Simulation summary

Task: estimate the r²SCAN+rVV10 result for a surface Al atom (bonded to 6 Al, and to Cl of the adsorbate; 0.3 Å above the adsorbate-free surface's top heavy atom) beside the adsorbed product of the step TaCl5 → TaCl4* + Cl* on clean Al(111) surface (coverage = 0.91/nm2) (remark: the product may have lower forms).
Answer: d_min(Al–Al) 2.82 Å, max. Al-Al bond distance 2.87 Å and distance from surface Al to the bonded Cl atom of the adsorbate 2.18 Å